Crystal & Space group & Theory & Result \\
\hline
CaN2Ta & R-3m, rhombohedral & PBEsol & bulk resistivity at room temperature 39 μΩ·cm \\
Ag2CaS4Sn & P-42m, tetragonal & r²SCAN's bands fitted to HSE06's (with spin-orbit coupling) & E_CBM − E_VBM of the bands used (HSE06+SOC) 1.79 eV \\
In2NSr4 & I4_1/amd, tetragonal & r²SCAN, from the Fermi surface & directionally averaged Drude plasma energy 2.05 eV \\
Ni3Zn9Zr & C2/m, monoclinic & phonons alone in r²SCAN, at 300 K & electron mean free path λ at room temperature (r2SCAN, with any SOC correction) 6.5 nm; phonon-limited electrical resistivity at room temperature 28.28 μΩ·cm \\
Sc2CoCuSn2 & P3m1 & r²SCAN+rVV10 & calculated band gap Eg 0.0 eV \\
CuPb3Zr5 & P6_3/mcm, hexagonal & r2SCAN & mean atomic volume 22 Å^3/atom \\
O8Pb2Ti3 & P2_1/m, monoclinic & r²SCANh & mean atomic volume 14 Å^3/atom \\
CsPb12 & I4/mmm, tetragonal & anisotropic Eliashberg theory in r²SCAN & anisotropic Eliashberg Tc (r2SCAN) 5.2 K \\